reaction Pt(CH3)3(Cp)* + O* → Pt(CH2)(CH3)2(Cp)* + OH* on Pt(111) by r²SCAN+rVV10//rev-vdW-DF2 (remark: the same calculation in rev-vdW-DF2 missed its lab check) => activation barrier from the separately adsorbed reactants 1.52 eV
reaction Rh(CH2CHCHCH2)(Cp)* + O* → Rh(CH2CHCCH2)(Cp)* + OH* on Rh(111) precovered with 10.2 O per nm², slab area 1.57 × 10⁻¹⁴ cm² per cell by RPBE//rev-vdW-DF2 (remark: an adsorbate's ring lies on the surface, and has nearly left its metal; the barrier may be too high, as the path starts above the reactants' lowest state) => activation barrier from the separately adsorbed reactants 0.53 eV
elementary step Al(CH3CH(CH2)CH3)2* + ZrBr4* → Al(CH3CH(CH2)CH3)2Br* + ZrBr3* over the Al-terminated D023 ZrAl3(110) slab by rev-vdW-DF2 (remark: this method missed its lab check; further bonds break past the saddle) => activation barrier from the separately adsorbed reactants 0.75 eV
reaction CoCl2* + Al* → AlCl* + CoCl* on Al/Co-terminated CoAl(110) precovered with 14.3 Al per nm², slab area 0.91 × 10⁻¹⁴ cm² per cell by r²SCAN+rVV10//rev-vdW-DF2 (remark: the same calculation in rev-vdW-DF2 missed its lab check on clean surfaces' barriers; an adsorbed state may be short-lived; it may split as it lands; the barrier may be too low, as DFT didn't follow the whole path; DFT didn't follow the whole path; the slab's lower magnetic state isn't used) => activation barrier from the separately adsorbed reactants 0.24 eV